DFT results

Within r2SCAN with HSE06 band edges, a selenium-site vacancy in HgRh2Se4 in Fd-3m (growth conditions most conducive to defect formation) (remark: further charges may be stable) is found to have a defect formation energy at the valence band maximum (q = +2) of 1.75 eV, a defect formation energy at the valence band maximum (q = +1) of 1.72 eV and a defect formation energy at the valence band maximum (q = 0) of 0.85 eV. An indium-on-bismuth antisite defect in Bi3In5S12 in C2/m (4i site at (0.45, 0, 0.29)) was studied in r2SCAN with HSE06 band edges (remark: further charges may be stable), where its transition level (0/-2) above E_v equals 1.72 eV and its transition level (0/-2) below E_c equals 0.38 eV. Ta3PdCu (103) in I4mm (outermost layer Cu, subsurface Pd and, on the other side, outermost layer Ta, subsurface Ta, Ta and Pd) was studied in r²SCAN, where its average surface energy of the two slab faces equals 2.65 J m⁻² and its azimuthally averaged mean surface stress (tensile > 0) equals 2.1 N/m. The (001) surface of ScSbS3 in P21/m (ending in 2 S over Sb, from the bulk band edges) was studied in r2SCAN+rVV10, where its electron affinity (EA) equals 4.82 eV. A neutral niobium-site vacancy in HfNb2Si2 in P4/mbm (at the Nb-rich extreme) was studied in r²SCAN, where its energy of formation equals 3.42 eV. Within r2SCAN+rVV10, Sb8Te9 in R-3m is found to have a nearest-neighbour spacing d(Sb–Sb) of 2.91 Å and a closest Sb–Te contact distance of 3.00 Å. Within r2SCAN with HSE06 band edges, an oxygen-site vacancy in Ba4AgAuO6 in Cmcm (8f site, fractional coordinates 0, 0.27, 0.61) (remark: further charges may be stable) is found to have a donor level (+1/0) above E_v of 1.08 eV and a donor level (+1/0) below E_c of 1.98 eV. Within r2SCAN with HSE06 band edges, N on O's site in Bi25GaO39 in P1 (site 1a at 0.32 0.53 0.42) is found to have a ZPL energy for electron capture by the 0 charge state of 2.46 eV, a Franck–Condon relaxation energy on electron trapping by the 0 charge state of 0.67 eV, an average phonon energy ⟨ħω⟩ for electron trapping at a defect of charge 0 of 44 meV, a lower limit of the Huang-Rhys parameter for electron capture at q = 0 of 15.1, a classical nonradiative multiphonon (NMP) barrier for electron capture in charge state 0 of 1.21 eV and a luminescence band maximum for radiative capture of an electron by the defect with charge 0 of 1.79 eV. CaC2 (110) in I4/mmm (outermost layer CaC2, subsurface CaC2, from the bulk band edges) was studied in r²SCAN, where its E_vac − E_VBM equals 5.19 eV. Phosphorus replacing nitrogen in γ-Ge3N4 in Fd-3m was studied in r2SCAN with HSE06 band edges (remark: further charges may be stable), where its ZPL energy for electron capture by the +4 charge state equals 1.95 eV, its Franck–Condon relaxation energy on electron trapping by the +4 charge state equals 0.76 eV, its average phonon energy ⟨ħω⟩ for electron trapping at a defect of charge +4 equals 64 meV, its lower limit of the Huang-Rhys parameter for electron capture at q = +4 equals 11.8, its classical nonradiative multiphonon (NMP) barrier for electron capture in charge state +4 equals 0.47 eV and its luminescence band maximum for radiative capture of an electron by the defect with charge +4 equals 1.20 eV. SrCo(CO3)2 (1-11) in P-1 (outermost layer O, subsurface O and SrCoC2O2) was studied in r2SCAN+U, where its bulk CBM minus lowest unoccupied surface-state energy equals 0.33 eV and its isotropic surface stress f (tensile positive) equals 1.1 N/m. Be on C's site in C in Fd-3m was studied in r²SCAN, where its donor level (+1/0) above E_v equals -0.14 eV, its acceptor level (0/-1) above E_v equals 0.73 eV and its double acceptor level (-1/-2) above E_v equals 1.82 eV. Within r2SCAN+rVV10, C10H8CoN2S2 (110) in C2/c (outermost layer H, subsurface H, C, C, H, CoN, N, CH, C, S and C2S) is found to have a perpendicular relaxation of the outermost hydrogen atoms away from the slab's central plane of -0.26 Å. An oxygen self-interstitial in 3R-LaCuO2 was studied in HSE, where its acceptor level (0/-1) above E_v equals 1.84 eV, its acceptor level (0/-1) below E_c equals 2.03 eV, its double acceptor level (-1/-2) above E_v equals 2.50 eV and its double acceptor level (-1/-2) below E_c equals 1.37 eV. Nitrogen replacing sulfur in AgZn2InS4 in I-42m was studied in r2SCAN with HSE06 band edges, where its emission FWHM at 300 K for electron capture in charge state 0 equals 0.25 eV. The (110) surface of Zr2Ir6B in Fm-3m (ending in 2 Ir over Zr2Ir2B) was studied in r²SCAN, where its perpendicular relaxation of the outermost iridium atoms away from the slab's central plane equals -0.23 Å. Ir3Se8 (10-11) in R-3 (outermost layer a half-occupied layer of Se, subsurface 2 Se and 2 Ir) was studied in r²SCAN, where its work function Φ equals 5.20 eV. Within HSE, Y on Li's site in KLiYF5 in P21/c is found to have a double donor level (+2/+1) above E_v of 7.37 eV, a double donor level (+2/+1) below E_c of 2.19 eV, a donor level (+1/0) above E_v of 7.97 eV, a donor level (+1/0) below E_c of 1.59 eV, an acceptor level (0/-1) above E_v of 8.91 eV and an acceptor level (0/-1) below E_c of 0.66 eV. Mg4B6O13 in I-43m was studied in r²SCAN, where its E_f equals -2.78 eV atom⁻¹. Sr on Hf's site next to Y on Hf's site in HfO2 in Pca21 was studied in HSE, where its acceptor level (0/-1) above E_v equals 0.90 eV, its acceptor level (0/-1) below E_c equals 5.19 eV, its transition level (-1/-3) above E_v equals 1.43 eV and its transition level (-1/-3) below E_c equals 4.65 eV. CoNiSi4 (10-11) in R-3m (outermost layer Si, subsurface Co) was studied in r²SCAN, where its work function Φ equals 4.91 eV. Within HSE, a random solid solution of GdTixSc1−xO3 (x = 0.125) in Pnma is found to have a calculated band gap E_g of 2.64 eV. Within r2SCAN+rVV10, SrGaAlTe4 (110) in P4/nbm (outermost layer a half-occupied layer of Sr, subsurface Te, from the bulk band edges) is found to have an E_vac − E_VBM of 4.18 eV. Within r2SCAN with HSE06 band edges, an aluminum-on-tin antisite defect in AlSnSbO6 in P-31c (remark: further charges may be stable) is found to have an acceptor level (0/-1) above E_v of 1.42 eV and an acceptor level (0/-1) below E_c of 2.15 eV.